Relaxed structures from a DFT study of Mn on Zn's site in MgZnSe2 (P-4m2)

They can include metastable forms and reference structures, such as a clean host or a free molecule. Learned potentials proposed many of the starting structures, and made any amorphous part.

A periodic cell (Mg12MnSe24Zn11, charge +1, net moment 4 μB), relaxed in DD-RSH-CAM:
48
Lattice="-4.0806 -8.1612 -5.8158 4.0806 -8.1612 5.8158 -8.1612 4.0806 5.8158" pbc="T T T"
Zn -6.171 -6.135 -2.896
Se -2.049 -12.233 -1.506
Se -6.136 -8.162 -1.498
Se -6.102 -4.091 -1.521
Se -2.064 -8.212 -1.422
Se -2.03 -4.026 -1.436
Mg -8.169 -8.146 0.009
Mg -8.149 -4.072 -0.037
Mg -4.117 -4.085 0.042
Mg -4.149 -8.17 0.059
Se -0.074 -14.305 1.467
Se -4.079 -10.22 1.516
Se -0.007 -10.235 1.503
Se -8.161 -6.089 1.507
Se -4.086 -6.12 1.525
Se -0.004 -6.114 1.525
Se -8.089 -2.024 1.471
Se -4.067 -2.038 1.509
Se -0.017 -2.016 1.52
Zn -6.123 -10.204 2.901
Zn -2.047 -10.205 2.915
Zn -10.203 -6.142 2.852
Zn -6.127 -6.107 2.919
Zn -2.05 -6.115 2.925
Mn -10.201 -2.04 2.886
Zn -6.082 -2.025 2.925
Zn -2.058 -2.045 2.934
Se -6.112 -12.242 4.296
Se -6.112 -8.16 4.293
Se -2.02 -8.164 4.293
Se 2.028 -8.177 4.297
Se -6.13 -4.07 4.316
Se -2.047 -4.081 4.317
Se -6.115 0.014 4.312
Mg -8.143 -8.167 5.776
Mg -0.008 -8.172 5.822
Mg -4.061 -8.145 5.769
Mg -4.086 -4.065 5.812
Mg -0.017 -4.083 5.82
Mg -8.126 -4.075 5.852
Mg -8.108 0.01 5.854
Se -4.066 -6.123 7.305
Se -0.009 -6.127 7.303
Se -4.083 -2.028 7.322
Zn -6.104 -6.097 8.654
Zn -2.028 -6.119 8.716
Zn -6.114 -2.042 8.705
Mg -4.075 -4.106 11.58

A periodic cell (Mg12MnSe24Zn11, net moment 5 μB), relaxed in DD-RSH-CAM:
48
Lattice="-4.0806 -8.1612 -5.8158 4.0806 -8.1612 5.8158 -8.1612 4.0806 5.8158" pbc="T T T"
Zn -6.154 -6.129 -2.916
Mn -2.041 -6.121 -2.907
Se -2.053 -12.254 -1.513
Se -6.123 -8.159 -1.5
Se -2.042 -8.233 -1.451
Se -6.112 -4.091 -1.516
Se -2.039 -4.008 -1.454
Mg -0.013 -12.237 -0.019
Mg -8.162 -8.157 0.004
Mg -4.095 -8.175 0.021
Mg 0.011 -8.175 0.017
Mg -8.147 -4.087 -0.015
Mg -4.091 -4.068 0.016
Mg 0.01 -4.064 0.017
Se -0.074 -14.285 1.454
Se -4.09 -10.214 1.518
Se 0.004 -10.217 1.508
Se -8.159 -6.116 1.506
Se -4.083 -6.119 1.504
Se 0.001 -6.119 1.495
Se -8.085 -2.035 1.457
Se -4.063 -2.028 1.513
Se 0.009 -2.027 1.513
Zn -6.127 -10.203 2.917
Zn -2.039 -10.207 2.905
Zn -10.197 -6.142 2.91
Zn -6.12 -6.115 2.911
Zn -2.037 -6.116 2.898
Zn -6.092 -2.032 2.914
Zn -2.028 -2.037 2.913
Se -6.123 -12.243 4.317
Se -6.121 -8.157 4.311
Se -2.032 -8.158 4.293
Se 2.029 -8.149 4.3
Se -6.122 -4.075 4.313
Se -2.042 -4.081 4.307
Se -6.123 0.006 4.316
Mg -0.002 -8.16 5.812
Mg 4.066 -8.172 5.798
Mg -4.066 -8.147 5.797
Mg -4.079 -4.076 5.815
Mg -0.005 -4.081 5.816
Se -4.086 -6.117 7.316
Se -0.027 -6.122 7.317
Se -4.079 -2.037 7.32
Zn -6.121 -6.099 8.72
Zn -2.054 -6.118 8.727
Zn -6.122 -2.039 8.714

A periodic cell (Mg12MnSe24Zn11, charge -1, net moment 4 μB), relaxed in DD-RSH-CAM:
48
Lattice="-4.0806 -8.1612 -5.8158 4.0806 -8.1612 5.8158 -8.1612 4.0806 5.8158" pbc="T T T"
Zn -6.168 -6.122 -2.904
Se -2.049 -12.259 -1.5
Se -6.125 -8.163 -1.498
Se -2.038 -8.238 -1.452
Se -6.123 -4.078 -1.504
Se -2.042 -4.004 -1.454
Mg -8.16 -8.163 0.005
Mg -4.101 -8.173 0.016
Mg -8.157 -4.099 -0.009
Mg -4.104 -4.074 0.014
Se -0.085 -14.279 1.453
Se -4.089 -10.21 1.501
Se -0.009 -10.206 1.503
Se -8.15 -6.125 1.505
Se -4.074 -6.123 1.491
Se 0 -6.12 1.489
Se -8.082 -2.037 1.452
Se -4.059 -2.031 1.494
Se 0.005 -2.033 1.504
Zn -6.123 -10.202 2.914
Zn -2.051 -10.199 2.907
Zn 2.029 -10.166 2.903
Zn -10.192 -6.154 2.901
Zn -6.107 -6.122 2.911
Zn -2.035 -6.118 2.901
Mn -10.204 -2.041 2.9
Zn -6.079 -2.039 2.912
Zn -2.028 -2.041 2.913
Se -6.123 -12.238 4.323
Se -6.117 -8.162 4.318
Se -2.04 -8.156 4.308
Se 2.027 -8.141 4.316
Se -6.109 -4.082 4.314
Se -2.042 -4.083 4.314
Se -6.115 0.002 4.319
Mg -0.013 -8.153 5.815
Mg -8.162 -8.144 5.798
Mg -4.073 -8.138 5.804
Mg -8.133 -4.089 5.825
Mg -4.076 -4.08 5.818
Mg -0.01 -4.081 5.816
Mg -8.139 0.011 5.827
Se -4.089 -6.115 7.323
Se -0.03 -6.117 7.311
Se -4.077 -2.041 7.314
Zn -2.056 -6.118 8.739
Zn -6.12 -2.039 8.705
Mg -4.089 -4.092 11.617
